First-principles data

According to r2SCAN, YZr3Al8 (P3m1) has a bulk modulus of 110 GPa. At the r2SCAN level, purple plague (AuAl2) (Fm-3m) shows a bulk modulus of 119 GPa. At the r2SCAN+U level, TaWO5 (P-1) shows a bulk modulus of 130 GPa. At the PBEsol level, LaAg4Ga2 (Cmmm) shows a bulk modulus of 93 GPa.